Simulation summary

When a (101)-oriented surface of gold silver sulfide AuAg2S2 (space group I4/mmm) (film thickness 3.6 Å) is calculated with DFT (r2SCAN), the calculated band gap is 0.00 eV.
When a (110)-oriented surface of potassium copper hydride KCuH2 (space group C2/m) (film thickness 12.5 Å) is calculated with HISS, the calculated band gap is 2.98 eV.